Computed values

According to r²SCAN + SOC, electrons in 3R-Ta2CS2 (space group R-3m) (remark: The undoped crystal's own electrons and holes change the coefficient by 10 μV/K or more up to 10²¹ per cm³ at 300 K, up to 10²¹ at 600 K and up to 10²¹ at 900 K, and the second set's often at heavier doping and lower temperature too. Those values hang on the overlap, and on giving electrons and holes the same relaxation time. r2SCAN can close a real gap) has a thermopower at 900 K for a doping level of 1e+18 cm⁻³ of -22 uV/K, a thermopower at 900 K for a doping level of 1e+19 cm⁻³ of -22 uV/K, a thermopower at 900 K for a doping level of 1e+20 cm⁻³ of -22 uV/K and a thermopower at 900 K for a doping level of 1e+21 cm⁻³ of -19 uV/K. According to r²SCAN + SOC, free holes in Ir2ZnB2 (space group I4/mmm, tetragonal) (remark: The undoped crystal's own electrons and holes change the coefficient by 10 μV/K or more up to 10²¹ per cm³ at 300 K, up to 10²¹ at 600 K and up to 10²¹ at 900 K, and the second set's often at heavier doping and lower temperature too. Those values hang on the overlap, and on giving electrons and holes the same relaxation time. r2SCAN can close a real gap. HSE06 gives these bands no gap) has a thermopower at 900 K for a doping level of 1e+18 cm⁻³ of 7 uV/K, a thermopower at 900 K for a doping level of 1e+19 cm⁻³ of 8 uV/K, a thermopower at 900 K for a doping level of 1e+20 cm⁻³ of 9 uV/K and a thermopower at 900 K for a doping level of 1e+21 cm⁻³ of 23 uV/K. According to r²SCAN + SOC, electrons in MoN2 (space group P-6m2) (remark: The undoped crystal's own electrons and holes change the coefficient by 10 μV/K or more up to 10¹⁸ per cm³ at 900 K, and the second set's often at heavier doping and lower temperature too. Those values hang on the gap, and on giving electrons and holes the same relaxation time. r2SCAN usually makes a gap too narrow. HSE06 gives these bands a gap of 1.17 eV) has a thermopower at 900 K for a doping level of 1e+18 cm⁻³ of -631 uV/K, a thermopower at 900 K for a doping level of 1e+19 cm⁻³ of -566 uV/K, a thermopower at 900 K for a doping level of 1e+20 cm⁻³ of -374 uV/K and a thermopower at 900 K for a doping level of 1e+21 cm⁻³ of -204 uV/K. At the HSE06 + SOC level, mobile electrons in Zn3BeO4 (space group Pmn21, orthorhombic) shows a thermopower at 900 K for a doping level of 1e+18 cm⁻³ of -492 uV/K, a thermopower at 900 K for a doping level of 1e+19 cm⁻³ of -296 uV/K and a thermopower at 900 K for a doping level of 1e+20 cm⁻³ of -124 uV/K.